DFT results

According to r2SCAN+SOC, Ag2 Sr1 Te2 [#164] has an electron effective mass of 0.13 m_e.

According to r2SCAN, the (11-20) surface of Au1 O2 Y1 [#166] (12.4 Å thick film) has an ionization potential of 4.51 eV.

According to PBEsol, the (010) surface of Ag5 Se6 Sn1 [#12] (17.3 Å thick film) has a surface energy of 0.52 J/m2.

According to r2SCAN+SOC, the (001) surface of Mo1 Pt1 Ti3 [#63] (4.4 Å thick film) has a work function of 4.33 eV.

At the PET-OMat-S (machine-learned potential) level, ZrAu2Al2 [P4/nmm] shows a bulk modulus of 120 GPa.

According to r2SCAN, magnesium orthosilicate (Mg2SiO4) [#164] has a bulk modulus of 125 GPa. In experiments on Mg2SiO4 (olivine, Pnma), the bulk modulus is 130 GPa (Voigt-Reuss-Hill average).

At the MACE-MPA-0 (machine-learned potential) level, Ba4SbTe2Br [I4/mmm] shows an elastic constant C44 of 10.21 GPa, a Poisson's ratio (Hill average) of 0.245, a longitudinal speed of sound in a polycrystal of 3.110 km/s, a transverse speed of sound in a polycrystal of 1.808 km/s and an elastic Debye temperature of 169.4 K.

At the PBEsol level, the point defect Cl_{O} in Au1 Ni3 O1 [#221] (on 1 of 7 sublattice sites) shows a density of states within about 0.4 eV of the Fermi level of 1.308 states/eV per atom.

According to HSE06+D3(BJ), the point defect I_{Te} in Hf1 S1 Te1 [#164] (on 1 of 8 sublattice sites) has a substitution energy of -0.38 eV.

At the HSE12s level, Au1 In2 La3 Mg3 [#157] shows a density of states within about 0.4 eV of the Fermi level of 0.721 states/eV per atom.

At the evGW@r2SCAN level, lithium gallate (LiGaO2) [#160] shows a calculated band gap of 3.87 eV. Experiment gives LiGaO2 (Pna21) a band gap of 5.2 eV.

At the r2SCAN+D3(BJ)-ATM+SOC level, the point defect S_{Se} (site 3 of 3) in Cl6 I1 Se6 W1 [#2] (on 1 of 12 sublattice sites) (remark: doubtful: it includes the strain energy of another functional's geometry) shows a substitution energy of -0.03 eV.

At the HISS level, the (110) surface of As1 H1 Sr1 [#11] (12.6 Å thick film) shows a calculated smallest direct gap of 1.784 eV.

According to r2SCAN, the (11-20) surface of Ba1 Co1 O8 V2 [#147] (7.7 Å thick film) has an electron affinity of 6.37 eV.

According to HSE06, the (100) surface of LaPt2B2C [I4/mmm] (7.7 Å film) has a work function of 4.04 eV.

According to OFR2, the point defect Cd_{In} in Au1 In2 Ti1 [#123] (on 1 of 16 sublattice sites) has a density of states within about 0.4 eV of the Fermi level of 0.571 states/eV per atom.

According to PBEsol, Ni2 Si3 Zr1 [#12] has a density of states within about 0.4 eV of the Fermi level of 0.381 states/eV per atom.

According to r2SCAN, Mg1 Pd8 [#139] has a formation energy of -0.24 eV/atom.

According to HSE06, the (100) surface of Al2 W1 Zn1 [#119] (3.7 Å thick film) has a density of states within about 0.2 eV of the Fermi level of 0.365 states/eV per atom.

According to PBEsol, the (010) surface of SrAgBi [Pnma] (9.9 Å film) has a mean distance to the nearest neighbour of 2.977 Å, a distance between the film's outermost nuclei of 7.678 Å and a shortest distance between two atoms of 2.871 Å.

At the PBEsol level, the point defect Ba_{Sr} (12-fold site) in Ge2 Pt4 Sr3 [#12] (on 1 of 9 sublattice sites) shows a substitution energy of 0.10 eV.

According to LDA, the (110) surface of Mo1 N1 Ti1 [#109] (7.4 Å thick film) has a density of states within about 0.2 eV of the Fermi level of 0.886 states/eV per atom.

According to SevenNet-l3i5 (machine-learned potential), the (110) surface of Cu1 Ni2 W1 [#123] (7.5 Å thick film) has a surface energy of 2.27 J/m2.

At the PET-OMat-S (machine-learned potential) level, the (100) surface of Ni3Sb [I4/mmm] (7.3 Å film) shows a surface energy of 1.63 J/m2.